Computed values

At the r²SCAN+rVV10 level, rhombohedral Ca3Y4Te9 in R-3m shows a crystallographic density D_x of 5.02 g cm⁻³, a signed distance to the hull of all other phases (positive above) of 47 meV atom⁻¹ and a cohesive energy per atom of 4.64 eV per atom.
According to r²SCAN+rVV10, orthorhombic NaLaHf2O6 in Imm2 has a crystallographic density D_x of 7.76 g cm⁻³ and a cohesive energy per atom of 7.14 eV per atom.
At the r²SCAN+U+rVV10 level, trigonal V3SeCl7 in P3m1 shows a formation energy per atom of -1.37 eV per atom.
At the PBE level, orthorhombic lithium indium selenide shows a V/N of 27.1 Å3/atom.
At the r²SCAN+D4 level, NbSeOF7 in P1 shows a V/N of 15.1 Å3/atom.
At the r²SCAN level, tetragonal TlCl2 in P42/mnm shows a V/N of 30.7 Å3/atom.
At the PBE level, tetragonal EuRhSi in P4/nmm shows a crystallographic density D_x of 7.66 g cm⁻³, a signed distance to the hull of all other phases (positive above) of -15 meV atom⁻¹, a cohesive energy per atom of 4.94 eV per atom and an electronic density of states at the Fermi level N(E_F) of 0.67 per eV per atom.
At the PBEsol+DMFT at 600 K with a fixed double counting level, Ti2Ni2Sn in P42/mnm shows a proportion of states on the magnetic ions at the poorer edge of the DMFT band gap, defined as 0 if the gap is absent or set by a broad band of 0.0 %.
According to r²SCAN, orthorhombic Ba4Rh5Zn3 in Amm2 has a formation energy per atom of -0.25 eV per atom.
According to r²SCAN+rVV10, tetragonal Ra4CrSe5 in P4/nmm has a crystallographic density D_x of 6.39 g cm⁻³, a cohesive energy per atom of 4.34 eV per atom and an electronic density of states at the Fermi level N(E_F) of 0.028 per eV per atom.
At the PBE level, tetragonal Eu4Ti3O10 in I4/mmm shows a crystallographic density D_x of 7.02 g cm⁻³, a signed distance to the hull of all other phases (positive above) of 10 meV atom⁻¹, a cohesive energy per atom of 6.34 eV per atom and an electronic density of states at the Fermi level N(E_F) of 0.70 per eV per atom.
At the r²SCAN+rVV10 level, tetragonal CsFeCl4 (cesium tetrachloroferrate(III)) in I41/a shows a formation energy per atom of -1.63 eV per atom.